Q: What does r²SCAN give for ScHf5Fe4 [P4/mmm]?
A: The states at the Fermi level per eV per atom of its element (Sc 3d) is 0.39, the states at the Fermi level per eV per atom of its element (Hf 5d) is 0.34 and the states at the Fermi level per eV per atom of its element (Fe 3d) is 0.22.

Q: What does r²SCAN give for rhombohedral B₆LaRh₁₂ [No. 166]?
A: The states at the Fermi level per eV per atom of its element (La 5d) is 0.33, the states at the Fermi level per eV per atom of its element (La 4f) is 0.075, the states at the Fermi level per eV per atom of its element (Rh 4d) is 0.97 and the states at the Fermi level per eV per atom of its element (B 2p) is 0.14.

Task: estimate the r²SCAN result for YTiNi [P4/nmm].
Answer: states at the Fermi level per eV per atom of its element (Y 4d) 1.09, states at the Fermi level per eV per atom of its element (Ti 3d) 0.95 and states at the Fermi level per eV per atom of its element (Ni 3d) 0.27

Q: What does r²SCAN give for monoclinic AlCu₁₁La [No. 12]?
A: The states at the Fermi level per eV per atom of its element (La 5d) is 0.78, the states at the Fermi level per eV per atom of its element (La 4f) is 0.067, the states at the Fermi level per eV per atom of its element (Cu 3d) is 0.094 and the states at the Fermi level per eV per atom of its element (Al 3p) is 0.52.

Q: What does r²SCAN give for orthorhombic Ga₃ZnZr₂ [No. 69]?
A: The states at the Fermi level per eV per atom of its element (Zr 4d) is 0.61, the states at the Fermi level per eV per atom of its element (Zn 3d) is 0.012, the states at the Fermi level per eV per atom of its element (Ga 4s) is 0.010 and the states at the Fermi level per eV per atom of its element (Ga 4p) is 0.10.

Task: estimate the r²SCAN result for orthorhombic Mn₅Pt₆Sc [No. 65].
Answer: states at the Fermi level per eV per atom of its element (Sc 3d) 0.46, states at the Fermi level per eV per atom of its element (Mn 3d) 0.16 and states at the Fermi level per eV per atom of its element (Pt 5d) 0.11

Q: What does r²SCAN give for orthorhombic B₂Ru₅ScV₂ [No. 65]?
A: The states at the Fermi level per eV per atom of its element (Sc 3d) is 0.27, the states at the Fermi level per eV per atom of its element (V 3d) is 0.54, the states at the Fermi level per eV per atom of its element (Ru 4d) is 0.58 and the states at the Fermi level per eV per atom of its element (B 2p) is 0.13.

Task: estimate the r²SCAN result for tetragonal CuGe₄Ni₃Y₂ [No. 115].
Answer: states at the Fermi level per eV per atom of its element (Y 4d) 0.48, states at the Fermi level per eV per atom of its element (Ni 3d) 0.43, states at the Fermi level per eV per atom of its element (Cu 3d) 0.12, states at the Fermi level per eV per atom of its element (Ge 4s) 0.037 and states at the Fermi level per eV per atom of its element (Ge 4p) 0.27

Task: estimate the r²SCAN result for ScTi2Zn3 [P4/mmm].
Answer: states at the Fermi level per eV per atom of its element (Sc 3d) 0.66, states at the Fermi level per eV per atom of its element (Ti 3d) 0.70 and states at the Fermi level per eV per atom of its element (Zn 3d) 0.010

Q: What does r2SCAN+U give for trigonal FeO₆OsTl [No. 149]?
A: The states at the Fermi level per eV per atom of its element (Tl 6s) is 0.12, the states at the Fermi level per eV per atom of its element (Tl 6p) is 0.034, the states at the Fermi level per eV per atom of its element (Fe 3d) is 0.12, the states at the Fermi level per eV per atom of its element (Os 5d) is 1.33 and the states at the Fermi level per eV per atom of its element (O 2p) is 0.24.

Q: What does r²SCAN give for trigonal Au₃ScZn₂ [No. 164]?
A: The states at the Fermi level per eV per atom of its element (Sc 3d) is 0.84, the states at the Fermi level per eV per atom of its element (Au 5d) is 0.064 and the states at the Fermi level per eV per atom of its element (Zn 3d) is 0.006.

Task: estimate the r2SCAN+rVV10 result for monoclinic GeTa₂Te₄ [No. 14].
Answer: states at the Fermi level per eV per atom of its element (Ge 4s) 0.007, states at the Fermi level per eV per atom of its element (Ge 4p) 0.008, states at the Fermi level per eV per atom of its element (Ta 5d) 0.063, states at the Fermi level per eV per atom of its element (Te 5s) 0.001 and states at the Fermi level per eV per atom of its element (Te 5p) 0.013

Task: estimate the r²SCAN result for monoclinic CuSb₂U [No. 11].
Answer: states at the Fermi level per eV per atom of its element (U 6d) 0.25, states at the Fermi level per eV per atom of its element (U 5f) 0.93, states at the Fermi level per eV per atom of its element (Cu 3d) 0.053, states at the Fermi level per eV per atom of its element (Sb 5s) 0.018 and states at the Fermi level per eV per atom of its element (Sb 5p) 0.17

Q: What does r²SCAN give for NbPdGa2 [P4/mmm]?
A: The states at the Fermi level per eV per atom of its element (Nb 4d) is 0.90, the states at the Fermi level per eV per atom of its element (Pd 4d) is 0.21, the states at the Fermi level per eV per atom of its element (Ga 4s) is 0.043 and the states at the Fermi level per eV per atom of its element (Ga 4p) is 0.20.

Q: What does r²SCAN give for orthorhombic AgAl₅LaPt [No. 44]?
A: The states at the Fermi level per eV per atom of its element (La 5d) is 0.49, the states at the Fermi level per eV per atom of its element (La 4f) is 0.11, the states at the Fermi level per eV per atom of its element (Pt 5d) is 0.14, the states at the Fermi level per eV per atom of its element (Ag 4d) is 0.059 and the states at the Fermi level per eV per atom of its element (Al 3p) is 0.23.

Task: estimate the r²SCAN result for cubic calcium dodecaboride [No. 225].
Answer: states at the Fermi level per eV per atom of its element (Ca 3d) 0.031 and states at the Fermi level per eV per atom of its element (B 2p) 0.011

Task: estimate the r²SCAN result for La4ZnGaN [Cmcm].
Answer: states at the Fermi level per eV per atom of its element (La 5d) 0.22, states at the Fermi level per eV per atom of its element (La 4f) 0.038, states at the Fermi level per eV per atom of its element (Zn 3d) 0.003, states at the Fermi level per eV per atom of its element (Ga 4s) 0.011, states at the Fermi level per eV per atom of its element (Ga 4p) 0.40 and states at the Fermi level per eV per atom of its element (N 2p) 0.013

Task: estimate the r²SCAN result for orthorhombic CaSn [No. 63].
Answer: states at the Fermi level per eV per atom of its element (Ca 3d) 0.37, states at the Fermi level per eV per atom of its element (Sn 5s) 0.030 and states at the Fermi level per eV per atom of its element (Sn 5p) 0.31

Task: estimate the r²SCAN result for monoclinic As₄Fe₃Mn [No. 6].
Answer: states at the Fermi level per eV per atom of its element (Mn 3d) 0.49, states at the Fermi level per eV per atom of its element (Fe 3d) 0.39, states at the Fermi level per eV per atom of its element (As 4s) 0.014 and states at the Fermi level per eV per atom of its element (As 4p) 0.12

Q: What does r2SCAN+U give for tetragonal BaCo₂GdO₅ [No. 123]?
A: The states at the Fermi level per eV per atom of its element (Ba 5d) is 0.004, the states at the Fermi level per eV per atom of its element (Gd 5d) is 0.008, the states at the Fermi level per eV per atom of its element (Gd 4f) is 0.006, the states at the Fermi level per eV per atom of its element (Co 3d) is 0.18 and the states at the Fermi level per eV per atom of its element (O 2p) is 0.099.

Task: estimate the r2SCAN+U result for BaLaTi2O6 [P4/mmm].
Answer: states at the Fermi level per eV per atom of its element (Ba 5d) 0.032, states at the Fermi level per eV per atom of its element (La 5d) 0.044, states at the Fermi level per eV per atom of its element (La 4f) 0.059, states at the Fermi level per eV per atom of its element (Ti 3d) 0.78 and states at the Fermi level per eV per atom of its element (O 2p) 0.029

Task: estimate the r²SCAN result for hexagonal AuGaU [No. 194].
Answer: states at the Fermi level per eV per atom of its element (U 6d) 0.20, states at the Fermi level per eV per atom of its element (U 5f) 0.89, states at the Fermi level per eV per atom of its element (Au 5d) 0.075, states at the Fermi level per eV per atom of its element (Ga 4s) 0.021 and states at the Fermi level per eV per atom of its element (Ga 4p) 0.16

Q: What does r²SCAN give for monoclinic Hf₃Sc₂Si₄ [No. 14]?
A: The states at the Fermi level per eV per atom of its element (Sc 3d) is 0.81, the states at the Fermi level per eV per atom of its element (Hf 5d) is 0.95 and the states at the Fermi level per eV per atom of its element (Si 3p) is 0.11.

Task: estimate the r²SCAN result for orthorhombic B₈Cr₂ScY [No. 26].
Answer: states at the Fermi level per eV per atom of its element (Y 4d) 0.075, states at the Fermi level per eV per atom of its element (Sc 3d) 0.092, states at the Fermi level per eV per atom of its element (Cr 3d) 0.099 and states at the Fermi level per eV per atom of its element (B 2p) 0.012

Task: estimate the r²SCAN result for triclinic Cu₅GePd₄ [No. 2].
Answer: states at the Fermi level per eV per atom of its element (Pd 4d) 0.19, states at the Fermi level per eV per atom of its element (Cu 3d) 0.11, states at the Fermi level per eV per atom of its element (Ge 4s) 0.081 and states at the Fermi level per eV per atom of its element (Ge 4p) 0.38

Q: What does r²SCAN give for rhombohedral Fe₈Ta₃Zr [No. 160]?
A: The states at the Fermi level per eV per atom of its element (Zr 4d) is 0.62, the states at the Fermi level per eV per atom of its element (Ta 5d) is 1.50 and the states at the Fermi level per eV per atom of its element (Fe 3d) is 0.56.

Task: estimate the r²SCAN result for tetragonal Pd₂RhSc₃ [No. 123].
Answer: states at the Fermi level per eV per atom of its element (Sc 3d) 0.50, states at the Fermi level per eV per atom of its element (Rh 4d) 0.47 and states at the Fermi level per eV per atom of its element (Pd 4d) 0.18

Q: What does r²SCAN give for Sr3Zn3Al [C2/m]?
A: The states at the Fermi level per eV per atom of its element (Sr 4d) is 0.79, the states at the Fermi level per eV per atom of its element (Zn 3d) is 0.008 and the states at the Fermi level per eV per atom of its element (Al 3p) is 0.68.

Task: estimate the r²SCAN result for tetragonal FeIr₂ [No. 139].
Answer: states at the Fermi level per eV per atom of its element (Fe 3d) 0.60 and states at the Fermi level per eV per atom of its element (Ir 5d) 0.89

Task: estimate the r²SCAN result for tetragonal Ag₈CaIn₄ [No. 139].
Answer: states at the Fermi level per eV per atom of its element (Ca 3d) 0.48, states at the Fermi level per eV per atom of its element (Ag 4d) 0.045, states at the Fermi level per eV per atom of its element (In 5s) 0.081 and states at the Fermi level per eV per atom of its element (In 5p) 0.44

Q: What does r²SCAN give for hexagonal Co₆Sn₆Y [No. 191]?
A: The states at the Fermi level per eV per atom of its element (Y 4d) is 0.63, the states at the Fermi level per eV per atom of its element (Co 3d) is 0.91, the states at the Fermi level per eV per atom of its element (Sn 5s) is 0.048 and the states at the Fermi level per eV per atom of its element (Sn 5p) is 0.19.

Q: What does r2SCAN+rVV10 give for orthorhombic AuBi₃Ga [No. 46]?
A: The states at the Fermi level per eV per atom of its element (Au 5d) is 0.065, the states at the Fermi level per eV per atom of its element (Ga 4s) is 0.076, the states at the Fermi level per eV per atom of its element (Ga 4p) is 0.17, the states at the Fermi level per eV per atom of its element (Bi 6s) is 0.029 and the states at the Fermi level per eV per atom of its element (Bi 6p) is 0.33.